Calculated properties

[r2SCAN+U fit to orders] orthorhombic chromium vanadium tungsten oxide CrVW2O8 [Cmmm]: spin-wave stiffness by the fit to orders = 101 meV Å²